We ran HSE on interstitial H near the SiO2/Si(001) interface (7.1 Å into Si from interface 1, 2 Si bonds at q = +1, 1 Si bonds at q = -1) (remark: one site in one model; its depth differs with its charge; this method missed its lab check) and found that its defect level (+1/-1) above EV of silicon is 0.80 eV, its (+1/-1) charge transition level below the CBM of Si is 0.33 eV, its thermodynamic transition level ε(+1/-1) relative to the valence band maximum of amorphous SiO2 is 4.41 eV and its (+1/-1) charge transition level below the CBM of amorphous SiO2 is 3.06 eV.
When interstitial H near the Si4O5N2/Si(001) interface (amorphous Si4O5N2 layer, 0.5 Å away from interface 1, bonded to 1 silicon atom(s) when the charge is +1 and 1 when it is -1) is calculated with HISS (remark: one site in one model; a metastable level in HSE06; includes a wider rearrangement of the stack; a lower state of another sort isn't counted; the H stays a proton, with its electrons on the stack's own atoms; not converged with the cell's size; the same calculation in HSE06 missed its lab check), the defect level (+1/0) above EV of silicon is 1.39 eV and the defect level (0/-1) above EV of silicon is 0.14 eV.
When interstitial H near the interfaces of the HfO2/SiO2 stack on Si(110) (2.7 Å into the amorphous SiO2 from interface 3, the second interface of SiO2 with HfO2, bonded to 1 O at charge +1, bonded to 1 Hf at charge -1) is calculated with HISS (remark: one site in one model; its depth differs with its charge; the same calculation in HSE06 missed its lab check), the defect level (+1/-1) above EV of silicon is 1.25 eV.